| Compound | Space group | Case | Theory | Remark | Result |
|---|---|---|---|---|---|
| PbGeSi4N8 | R3m | - | DFT-PBE | - | directional harmonic mean hole mass ⟨1/mh*⟩⁻¹ 1.003 mₑ |
| NbTaLi2O6 | R-3 | - | optB88-vdW | - | directional harmonic mean hole mass ⟨1/mh*⟩⁻¹ 1.716 mₑ |
| Ag4ClI3 | P3m1 | +1% uniaxial strain along [11-20] | DFT (LDA) | - | directional harmonic mean hole mass ⟨1/mh*⟩⁻¹ 0.542 mₑ; ΔE vs. the undeformed cell 0.186 meV per atom; uniaxial stress σ (positive in tension) 0.219 GPa |
| SrKCO3F | P-6m2 | +2% biaxial strain in the (0001) plane, other dimensions held | GLLB-SC | doubtful | directional harmonic mean hole mass ⟨1/mh*⟩⁻¹ 2.769 mₑ |
| GeSi3O8 | Pmmm | -1% uniaxial strain along [001] | DFT-PBE | - | directional harmonic mean hole mass ⟨1/mh*⟩⁻¹ 1.293 mₑ; ΔE vs. the undeformed cell 1.241 meV per atom; uniaxial stress σ (positive in tension) -4.698 GPa |
| LiNbO3-type ZnGeO3 | R3c | -1% biaxial strain in the (10-10) plane | DFT-PBE | - | directional harmonic mean hole mass ⟨1/mh*⟩⁻¹ 2.647 mₑ; ΔE vs. the undeformed cell 2.310 meV per atom; average of the two in-plane principal stresses (tension taken as positive) -3.539 GPa |
| γ-MgH2 | Pbcn | - | TPSS | - | directional harmonic mean hole mass ⟨1/mh*⟩⁻¹ 1.191 mₑ |
| AlFeBi2O6 | R3 | - | DFT (LDA) | not the ground state; doubtful | directional harmonic mean hole mass ⟨1/mh*⟩⁻¹ 4.313 mₑ |